Simulation summary

compound  functional  height of Hf above the clean surface's top atoms [Å]  displacement of Hf from the lattice site [Å]  distance from Hf to the nearest Ni [Å]  distance from Hf to the nearest Al [Å]  Bader charge of Hf [e]  largest displacement of a host atom [Å]
one hafnium atom incorporated on the aluminum sublattice in the outermost plane of the aluminum-terminated (100) face of NiAl  rev-vdW-DF2  0.37  0.37  2.64  2.93  1.09  0.07